Task: estimate the r²SCAN result for Cs₂SnI₂Cl₂ (#42).
Answer: magnetic moment 0.00 μ_B/atom

Q: What does r²SCAN give for Ta3C2N (R3m)?
A: The mass per unit volume is 14.56 g/cc, the ΔE vs. competing phases is 66 meV atom⁻¹, the atomization energy per atom is 8.16 eV/atom and the density of states at the Fermi level is 0.22 per eV per atom.